PBE run on VMoC2 (space group R-3m) finished: B_0 = 320 GPa
HSE06 run on TlCdO2Cl (space group C2/m) finished: E_form = -0.8 eV/atom
r2SCAN run on MnTa (space group P4/nmm) finished: E_form = 0.0 eV/atom
HSE06 run on SrCo2As2 (space group I4/mmm) finished: theoretical band gap = 0.0 eV
PBE0 run on CaCdCs2H6 (space group Fm-3m) finished: net magnetization = 0.0 μB/atom
HSE06 run on Br2LiO4Sb3 (space group Amm2) finished: theoretical minimum direct band gap = 3.50 eV
r2SCAN run on CaEuN2 (space group C2/m) finished: atomic volume = 17 A^3/atom
r2SCAN run on Co2Fe2InSnTi2 (space group R-3m) finished: E_form = -0.2 eV/atom
r2SCAN run on KCuThSe3 (space group P21/m) finished: net magnetization = 0.0 μB/atom
r2SCAN run on GeLaPt5 (space group R-3m) finished: E_form = -0.7 eV/atom
r2SCAN+U+rVV10 run on Cl6K2MnNi (space group P4/mbm) finished: net magnetization = 0.0 μB/atom
HSE06 run on AsCuNa2 (space group P63/mmc) finished: theoretical band gap = 0.1 eV